Simulation summary

Task: estimate the r²SCAN-L result for orthorhombic Fe3Co3Ga2 (Pmmm, #47) (remark: doubtful: it includes the strain energy of another functional's geometry).
Answer: formation energy -0.16 eV/atom

Q: What does DFT (LDA) give for tetragonal Zr3Ir (I-42m, #121) (remark: doubtful: it includes the strain energy of another functional's geometry)?
A: The formation energy is -0.51 eV/atom.

Q: What does optB88-vdW give for cubic Y2PdGa (Fm-3m, #225) (remark: doubtful: it includes the strain energy of another functional's geometry)?
A: The formation energy is -0.76 eV/atom.

Task: estimate the PET-OMat-S (machine-learned potential) result for orthorhombic Ta6W5Al (Immm, #71).
Answer: formation energy -0.11 eV/atom

Task: estimate the PET-OMat-S (machine-learned potential) result for orthorhombic BaPd5Ga2 (Immm, #71).
Answer: formation energy -0.62 eV/atom

Q: What does SevenNet-l3i5 (machine-learned potential) give for orthorhombic Ir2Pd2CoNi3Si4 (Fmm2, #42)?
A: The formation energy is -0.60 eV/atom.

Q: What does r²SCAN+SOC give for TaAsTe (Immm) (remark: doubtful: it includes the strain energy of another functional's geometry)?
A: The formation energy is -0.38 eV/atom.

Q: What does BLYP give for orthorhombic ZrRh (Cmcm, #63)?
A: The formation energy is -0.90 eV/atom.

Q: What does rMS-RPBEl give for triclinic ordered Hf0.5Zr0.5SnSe4 (P-1, #2) (remark: doubtful: it includes the strain energy of another functional's geometry)?
A: The formation energy is -0.73 eV/atom.

Task: estimate the PET-OMAD-S (machine-learned potential) result for monoclinic NbW2Pt2Si6 (Cm, #8).
Answer: formation energy -0.37 eV/atom

Q: What does optB88-vdW give for tetragonal Pt5Zn (P4/mmm, #123) (remark: doubtful: it includes the strain energy of another functional's geometry)?
A: The formation energy is -0.17 eV/atom.

Q: What does DFT-PBEsol give for Ca6Cu14MgZn2Ag (R3m)?
A: The formation energy is -0.12 eV/atom.

Task: estimate the r²SCAN+SOC result for orthorhombic La2Y2Hf3 (Amm2, #38) (remark: doubtful: it includes the strain energy of another functional's geometry).
Answer: formation energy 0.18 eV/atom

Task: estimate the DFT-PBEsol result for monoclinic TiMo2Si5Ge (C2, #5).
Answer: formation energy -0.55 eV/atom

Q: What does rev-vdW-DF2 give for LuH2Br (R-3m) (remark: doubtful: it includes the strain energy of another functional's geometry)?
A: The formation energy is -1.21 eV/atom.

Task: estimate the BEEF-vdW result for trigonal ordered Ga0.875Al0.125Te0.375Se0.625 (P3m1, #156).
Answer: formation energy -0.51 eV/atom

Task: estimate the vdW-DF2 result for TaV3Ga2C2 (P3m1) (remark: doubtful: it includes the strain energy of another functional's geometry).
Answer: formation energy -0.36 eV/atom

Task: estimate the DFT-r2SCAN result for AgCu2 (I4/mmm).
Answer: formation energy 0.10 eV/atom

Task: estimate the DFT-PBEsol result for orthorhombic Pt6CuAgZn (Fmm2, #42).
Answer: formation energy -0.13 eV/atom

Task: estimate the DFT-HSE06 result for tetragonal LaRhSn3 (I4mm, #107) (remark: doubtful: it includes the strain energy of another functional's geometry).
Answer: formation energy -0.79 eV/atom

Task: estimate the PET-OMat-S (machine-learned potential) result for hexagonal ScPd2Ga (P6_3/mmc, #194).
Answer: formation energy -0.83 eV/atom

Task: estimate the PET-OMat-S (machine-learned potential) result for monoclinic CdIn2SnAs3P (Cm, #8).
Answer: formation energy -0.17 eV/atom

Q: What does LAK give for tetragonal SnPb2CdS4 (P4/mmm, #123) (remark: doubtful: it includes the strain energy of another functional's geometry)?
A: The formation energy is -0.63 eV/atom.

Q: What does PET-OMat-S (machine-learned potential) give for trigonal W2Mo4C5Si (P3m1, #156)?
A: The formation energy is -0.17 eV/atom.